Calculated properties

- Bi5InCa2 (space group I4/mmm): HSE06 N(E) within ~0.2 eV of EF 0.464 states/eV per atom
- MoB4 (space group Immm): N12 lowest optical-branch frequency at the BZ center (negative for an imaginary mode) 333.0 cm^-1
- TaTi2Mo3 (space group I4/mmm): PET-MAD-S 1.6 (machine-learned potential) C44 33.98 GPa, polycrystalline Poisson's ratio ν (Hill average) 0.387, longitudinal acoustic velocity (polycrystalline average) 4.821 km s⁻¹, transverse acoustic velocity vT in polycrystalline form 2.073 km s⁻¹, elastic Debye temperature θD 275.3 K
- Pd2Pt5Mg (space group I4/mmm): LDA+SOC theoretical bandgap 0.00 eV